* BaPb5Sr2Ta4O18 in P-6: SevenNet-0 (machine-learned potential) formation energy from the elements -2.39 eV per atom
* Ge1 Si3 Sn6 in R3m, at 1.5 GPa: DFT-r2SCAN softest optical mode frequency at q = 0 (negative if unstable) 31.17 cm⁻¹
* Nb2 Ta1 V2 in Cmcm: DFT-HSE06 (remark: doubtful: it relaxed to a cell whose proportions differ from the given one's by over 8%) formation energy from the elements 0.04 eV per atom
* SrCaAu2Zn in Imm2, +1% uniaxial strain along [001]: PET-MAD-S 1.6 (machine-learned potential) (remark: without LO-TO splitting) highest Γ-point phonon frequency 157 cm⁻¹
* HfZrCS in P-6m2: MS-B86bl volume per atom 15.1 Å³/atom
* Cd4 S1 Se2 Te1 in Pmm2: optB86b-vdW average electron effective mass 0.05 mₑ
* S5 Se3 Sn3 Zr1 in R3m: mBJ hole effective mass mh* harmonically averaged over directions 0.658 mₑ
* In3 Ru1 in P42/mnm: DFT (LDA) (remark: doubtful: it includes the strain energy of another functional's geometry) formation energy from the elements -0.15 eV per atom
* Ga1 In1 Mg1 O4 in Imma: PET-OMat-S (machine-learned potential) softest optical mode frequency at q = 0 (negative if unstable) 92.35 cm⁻¹, mean κ_lat (T = 300 K) 12.07 W/mK, directionally averaged lattice thermal conductivity at room temperature without isotope scattering 12.12 W/mK
* Cs1 Ga2 K1 Pb2 in P4mm: SevenNet-0 (machine-learned potential) G_VRH 6.61 GPa, Young's modulus (Voigt–Reuss–Hill average) 17.57 GPa, second-order elastic constant C11 29.58 GPa, second-order elastic constant C12 16.39 GPa, second-order elastic constant C13 12.12 GPa, second-order elastic constant C33 19.35 GPa
* Br2 Ca1 Cl4 Cs1 In1 in C2: PET-OMat-S (machine-learned potential) G_VRH 4.03 GPa, Young's modulus (Voigt–Reuss–Hill average) 10.79 GPa, VRH Poisson's ratio 0.338, vL (polycrystal) 2.403 km/s, polycrystalline transverse sound velocity 1.189 km/s, θD from elastic constants 118.0 K
* hafnium dioxide in P42/nmc, +4.5% uniaxial strain along [001], other dimensions held: DFT-r2SCAN calculated band gap 5.36 eV; vs experiment: unstrained HfO2 (phase not stated): band gap 5.9 eV